With CCSD(T)//ωB97X-D3(BJ), we obtain for gaseous CH2I (name: iodomethyl radical) (remark: not checked against measurements) a vertical ionization energy of 8.26 eV, a vertical electron affinity of 0.47 eV, an adiabatic electron affinity of 1.12 eV and an anion vertical detachment energy of 1.90 eV.

Calculations on gaseous ZrOF2 (name: difluorooxozirconium) with ωB97M-V//ωB97X-D3(BJ) (remark: not checked against measurements) yield a vertical ionization energy of 11.34 eV, an adiabatic ionization energy of 10.46 eV, a vertical electron affinity of 1.41 eV, an adiabatic electron affinity of 1.54 eV and an anion vertical detachment energy of 1.67 eV.

With r2SCAN-D4//ωB97X-D3(BJ), we obtain for gaseous InH2(NEt2) (name: (diethylamido)dihydridoindium) (remark: not checked against measurements) a vertical ionization energy of 7.57 eV, an adiabatic ionization energy of 6.92 eV, an adiabatic electron affinity of 0.60 eV and an anion vertical detachment energy of 1.22 eV.

With r2SCAN-D4//ωB97X-D3(BJ), we obtain for gaseous Sb(SiH3) (name: (silyl)antimony) (remark: not checked against measurements) a vertical ionization energy of 8.51 eV, an adiabatic ionization energy of 8.39 eV, a vertical electron affinity of 1.54 eV, an adiabatic electron affinity of 1.64 eV and an anion vertical detachment energy of 1.71 eV.

With PBE0-D3(BJ)//ωB97X-D3(BJ), we obtain for gaseous RuO2Br (name: bromodioxoruthenium) (remark: not checked against measurements) a vertical ionization energy of 10.19 eV, a vertical electron affinity of 3.03 eV, an adiabatic electron affinity of 3.27 eV and an anion vertical detachment energy of 3.41 eV.

Calculations on gaseous PhNHMe (name: N-methylaniline) with r2SCAN-D4//ωB97X-D3(BJ) (remark: this method's mean absolute error is over its lab check's limit) yield a vertical ionization energy of 7.40 eV.

Calculations on gaseous SiCl3(NHtBu) (name: (tert-butylamino)trichlorosilane) with r2SCAN-D4//ωB97X-D3(BJ) (remark: not checked against measurements) yield a vertical ionization energy of 9.05 eV, an adiabatic ionization energy of 8.58 eV, an adiabatic electron affinity of 0.40 eV and an anion vertical detachment energy of 2.45 eV.

With ωB97M-V//ωB97X-D3(BJ), we obtain for gaseous B(NMe2)2 (name: bis(dimethylamido)boron) (remark: not checked against measurements) a vertical ionization energy of 6.40 eV and an adiabatic ionization energy of 4.81 eV.

With PBE0-D3(BJ)//ωB97X-D3(BJ), we obtain for gaseous MnBr3 (name: manganese tribromide) (remark: not checked against measurements) a vertical ionization energy of 10.09 eV, an adiabatic ionization energy (the cation is rearranged) of 9.48 eV, a vertical electron affinity of 3.97 eV, an adiabatic electron affinity of 4.54 eV and an anion vertical detachment energy of 4.81 eV.

With PBE0-D3(BJ)//ωB97X-D3(BJ), we obtain for gaseous SiHF2I (name: difluoroiodosilane) a vertical ionization energy of 10.39 eV and an adiabatic ionization energy of 9.99 eV.

Calculations on gaseous SnMe2(NH2)2 (name: diamidodimethyltin) with r2SCAN-D4//ωB97X-D3(BJ) (remark: not checked against measurements) yield a vertical ionization energy of 8.19 eV and an adiabatic ionization energy of 7.68 eV.

With B2GP-PLYP-D3(BJ)//ωB97X-D3(BJ), we obtain for gaseous HfCl4(NHMe2) (name: tetrachloro(dimethylamine)hafnium) (remark: not checked against measurements) a vertical ionization energy of 10.83 eV, an adiabatic ionization energy (the cation is in loosely held pieces) of 9.00 eV, a vertical electron affinity of 0.13 eV, an adiabatic electron affinity of 0.62 eV and an anion vertical detachment energy of 1.41 eV.

Calculations on gaseous BCl2(NHMe) (name: dichloro(methylamino)borane) with r2SCAN-D4//ωB97X-D3(BJ) (remark: this method's mean absolute error is over its lab check's limit) yield a vertical ionization energy of 9.77 eV.

With PBE0-D3(BJ)//ωB97X-D3(BJ), we obtain for gaseous WF5(OSiMe3) (name: pentafluoro(trimethylsiloxo)tungsten) (remark: not checked against measurements) a vertical ionization energy of 10.98 eV, an adiabatic ionization energy of 9.87 eV, a vertical electron affinity of 1.74 eV, an adiabatic electron affinity of 2.31 eV and an anion vertical detachment energy of 3.07 eV.

Calculations on gaseous Mo(NCMe)2 (name: bis(acetonitrile)molybdenum) with PBE0-D3(BJ)//ωB97X-D3(BJ) (remark: not checked against measurements) yield a vertical ionization energy of 3.68 eV, an adiabatic ionization energy of 3.71 eV, an adiabatic electron affinity of 1.02 eV and an anion vertical detachment energy of 1.49 eV.

With ωB97M-V//ωB97X-D3(BJ), we obtain for gaseous TiPhCl3 (name: trichloro(phenyl)titanium) (remark: not checked against measurements) a vertical ionization energy of 9.49 eV, an adiabatic ionization energy of 9.12 eV, a vertical electron affinity of 2.14 eV, an adiabatic electron affinity of 2.66 eV and an anion vertical detachment energy of 3.04 eV.